DFT results

CoCu2 in C2/m
functional: MEAM (force field)
volume per atom: 11.7 Å³ per atom